When layered hexagonal AlN(0001) (10.5 Å film) is calculated with HSE06@PBE, the electron affinity is 1.7 eV. Experiment gives AlN (wurtzite, P63mc) an electron affinity of 1.9 eV (298 K).
We ran optB88-vdW on a 2D sheet of hexagonal BN (space group P-6m2) (2 layers) (remark: doubtful) and found that its electron affinity is 1.8 eV. When BN (cubic, F-43m) is measured, the electron affinity is -0.3 eV.
We ran LDA on the (001) surface of Si (space group C2/m) (4.7 Å film, hydrogen-capped) and found that its electron affinity is 3.6 eV.
When orthorhombic TaNbAsP(010) (space group Imm2) (3.4 Å film) is calculated with PBE, the electron affinity is 4.7 eV.
When rhombohedral PbSnSeTe(11-20) (space group R3m) (6.6 Å film) is calculated with HSE06@PBE, the electron affinity is 3.8 eV.
When orthorhombic ScGaAlN3(010) (space group Imm2) (8.8 Å film) is calculated with r2SCAN, the electron affinity is 2.3 eV.
When a (110) film of SnPbS2 (about 12 Å thick ({100} on the underlying cubic axes), with Mg for the outermost Pb) is calculated with rev-vdW-DF2, the electron affinity is 3.4 eV.
We ran LAK on the (100) surface of KGaF4 (space group I-4m2) (3.7 Å film) and found that its electron affinity is 3.0 eV.
We ran r²SCAN+rVV10 on a sheet of Ge2Sb2Se5 (space group P-3m1) (2 layers) and found that its electron affinity is 4.6 eV.
We ran PBE+D3 on a sheet of SbBr3 (space group C2/m) (2 layers) and found that its electron affinity is 4.2 eV.
When trigonal TiSiC2(11-20) (space group P3m1) (9.7 Å film) is calculated with PBE, the electron affinity is 3.3 eV.
When orthorhombic MgZr2O5(001) (space group Cmcm) (10.4 Å film) is calculated with PBE, the electron affinity is 1.5 eV.